DFT results

Compound & Symmetry & System & Theory & Remark & Surface energy [J/m²] & experiment \\
\hline
wurtzite aluminum phosphide(11-20) surface & P6₃mc & slab thickness = 3.9 Å & DFT-PBE & - & 0.69 & - \\
Sc₂GaN₃(10-10) surface & P-3m1 & slab thickness = 10.9 Å & revTPSS & doubtful: it includes the strain energy of another functional's geometry & 2.88 & - \\
MnP-type ZrTe & Pnma & (010) surface, 9.3 Å film & DFT (LDA) & - & 1.23 & - \\
WGeSi(100) surface & Cmcm & slab thickness = 6.9 Å & DFT-PBEsol & - & 2.20 & - \\
wurtzite magnesium oxide(11-20) surface & P6₃mc & slab thickness = 6.6 Å & DFT-PBEsol & - & 1.46 & MgO (phase not stated): surface energy 1.2 J/m² (single crystal, 77 K, approximate mean effective surface energy to initiate cleavage, pre-cracked and tested at -196 C, double-cantilever beam cleavage) \\
Ge₃Si₂C(100) surface & Imm2 & slab thickness = 7.3 Å & DFT (LDA) & - & 1.29 & - \\
hafnium nitride(11-20) surface & P6₃mc & slab thickness = 3.5 Å & DFT-PBE & doubtful: it includes the strain energy of another functional's geometry & 0.94 & - \\
Ge₂SiC(11-20) surface & R3m & slab thickness = 7.1 Å & SevenNet-l3i5 (machine-learned potential) & - & 0.72 & - \\
CoPdAs(010) surface & Pnma & slab thickness = 7.4 Å & PET-OMat-S (machine-learned potential) & - & 1.30 & - \\
ordered Zr₀.₅Ti₀.₅Si(010) surface & P2₁/m & slab thickness = 3.7 Å & DFT-PBEsol & - & 2.09 & - \\
pyrite-type platinum diphosphide(001) surface & Pa-3 & slab thickness = 5.7 Å & SCAN & doubtful: it includes the strain energy of another functional's geometry & 1.46 & - \\
cadmium antimonide(010) surface & Pbca & slab thickness = 8.2 Å & DFT (LDA) & - & 0.47 & - \\